Formula, Symmetry, Case, Method, Remark, Result
third transition state in the aqueous cleavage of the Ge-O bond of Ge(OGeH3)(OH)2-OGeH3 (a cluster model of GeO2) by water, -, "3 further explicit waters, in pure water, associative path; at this point: H transfer", ωB97M-V/SMD//B3LYP-D4, -, Ge-O WBO (bond to leaving group) 0.58; IAO partial charge of the central Ge 1.70 e; IAO charge q(O) of the leaving atom -0.83 e
the reaction CCHCHCCC* → CCHCHCC* + C* on Ru(10-11), -, -, rev-vdW-DF2, not checked against measurements, ΔE_rxn (species adsorbed separately) -0.28 eV
"boron-doped AlN, hexagonal BN-like polymorph with planarity enforced, 2.08% cation-site doping", -, "fully relaxed, single Al₄₇BN₄₈ SQS", r2SCAN+rVV10, -, mean atomic charge of Al from Bader analysis 2.53 e; mean atomic charge of B from Bader analysis 2.22 e; mean atomic charge of N from Bader analysis -2.52 e
dissociation of adsorbed SiFI into adsorbed SiI and F on the Ni/Si-terminated NiSi(111) surface, -, -, harmonic transition-state theory on rev-vdW-DF2, this method missed its lab check on barriers; the surface itself rearranges; an adsorbate has partly split, log₁₀ of the forward rate constant kf (s⁻¹) at 200 °C 3.0; log₁₀ of the forward rate constant kf (s⁻¹) at 300 °C 4.7; log₁₀ of the forward rate constant kf (s⁻¹) at 400 °C 5.9
MnP-type PdSi(010) with one adsorbed H atom per cell, -, 137 Å² surface cell, r2SCAN meta-GGA, -, mean interatomic distance of bonded Si–H pairs linking added atoms and substrate 1.49 Å
"orthorhombic antipolar Hf₀.₅Zr₀.₅O₂ (space group No. 61, Pbca) containing aluminum on 6.25% of its cation sites and charge-balancing oxygen vacancies on 1.56% of its O sites", -, "in-plane lattice fixed to the polar phase's (001) plane at 0% biaxial strain, most stable orientation of this phase, one Hf₁₅Zr₁₅Al₂O₆₃ special quasirandom structure", r2SCAN+rVV10, not checked against measurements, smallest of the three pseudocubic lattice parameters 5.000 Å; intermediate axis length of the pseudocubic unit cell 5.019 Å; longest pseudocubic lattice parameter 5.240 Å
the gas-phase dissociative ionization e⁻ + PbMe → Pb⁺ + CH3 + 2 e⁻, -, -, B2GP-PLYP-D3(BJ)//ωB97X-D3(BJ), not checked against measurements, thermodynamic energy threshold E_thr at 0 K 8.52 eV
3C-SiC, F-43m, "Nb on Si's site, charge +1, no free-carrier scattering, 1e20 defects/cm³", HSE06 (partly with r2SCAN force constants) + T-matrix and Boltzmann transport, "the same calculation in r2SCAN missed its lab check on dopants that give free carriers; the defect's scattering is probably a little low; may not be converged in the phonon mesh; from a small supercell, whose images affect the defect strongly", drop in κ_lat at room temperature 60 %; 300 K thermal resistivity rise due to defects 2.8 m K/kW